Computed values

monoclinic C$_4$H$_9$N in #14 by HSE06 hybrid DFT → computed E$_g$ 5.63 eV
orthorhombic Cd$_2$K$_4$PbSn in #38 by r2SCAN shifted to the HSE06 gap → refractive index along the a axis at 589 nm 4.35, real part of the refractive index for E ∥ b at 589 nm 2.31, refractive index at 589 nm for light polarized along c 4.20
triclinic Ca$_2$MoO$_6$Zr in #2 by r2SCAN+U shifted to the HSE06 gap → refractive index in the long-wavelength limit 2.18, high-frequency dielectric constant 4.77, real part of the complex refractive index at 589 nm 2.27, long-wavelength birefringence 0.072, Δn at 589 nm 0.089, direct optical absorption onset E$_{onset}$ at 1 μm⁻¹ 3.27 eV
tetragonal CaMn$_2$O$_5$S$_2$Sr$_3$ in #119 by r2SCAN + spin-orbit coupling → magnetic anisotropy constant K 0.87 MJ/m³, magnetic anisotropy energy (MAE) 0.58 meV per magnetic atom
orthorhombic Al$_3$IrV$_{12}$ in #47 by r2SCAN meta-GGA → V 3d orbital occupancy per atom 4.0, occupied V 3d band center relative to the Fermi level -1.49 eV, Ir 5d orbital occupancy per atom 7.8, occupied Ir 5d band center relative to the Fermi level -4.02 eV, Al 3p orbital occupancy per atom 2.6, occupied Al 3p band center relative to the Fermi level -2.65 eV
orthorhombic OTi$_2$ in #58 by r2SCAN meta-GGA → mean atomic volume 12.1 Å3/atom
orthorhombic CrGa$_2$O$_8$Sb in #65 by r2SCAN+U → minimum chromium–oxygen bond distance d$_{min}$ 1.82 angstrom, minimum antimony–oxygen bond distance d$_{min}$ 1.93 angstrom, minimum gallium–oxygen bond distance d$_{min}$ 1.95 angstrom
tetragonal Fe$_2$GaPt in #123 by r2SCAN meta-GGA → CIELAB lightness L* 80, CIE a* 0.00, CIELAB b* 6, CIELAB chroma C* 6